## ordered Hf0.5Zr0.5N (space group P-6m2), (11-20) facet, slab thickness = 7.9 Å
DFT-PBE results
DOS near E_F (about ±0.2 eV): 0.521 states/eV per atom

## CdCu2 (space group I4/mmm), (110) facet, slab thickness = 10.9 Å
DFT-PBE results
DOS near E_F (about ±0.2 eV): 0.396 states/eV per atom